Computed values

We ran transition-state theory on HSE06-D3(BJ)//r2SCAN+rVV10 on HfCl4 adsorbed on a full inhibitor layer of benzotriazole (bound by benzotriazole + OH* → C6H4N3* + H2O; 4.2 per nm²), less one molecule per cell, on amorphous HfO2 with 6.7 OH per nm² (1.19 nm² cell, gas at 10 Pa) (remark: not checked against measurements; it binds more strongly between the inhibitors; one patch of a glass that a learned potential made; rates may be too high at low temperature; with estimated vibrations) and found that its log10 of the fractional coverage of physisorbed or chemisorbed intact molecules in equilibrium with the gas at 250 °C, not counting reactions is -4.2.